[PBEsol ΔSCF on r2SCAN+rVV10 geometries] α-cristobalite SiO2 (101) with a trimethylsiloxy grafting density of 2.4 nm⁻² and a surface OH density of 2.4 nm⁻², surface C atom (bonded to 3 H, and to Cl of the adsorbate; 1.3 Å below the adsorbate-free surface's top heavy atom) beside reacted Cl2 (split into CH3Cl (with CH3 from the slab, with no bond to the surface) and Cl (on Si)), adsorbed at a surface density of 0.61 × 10¹⁴ per cm² (remark: its lab check passed, but had no case like this; one of several forms of this termination; other products may be lower): C 1s XPS peak position on a binding-energy scale zeroed at the adsorbate-free surface's vacuum level and calibrated with one measured line = 290.88 eV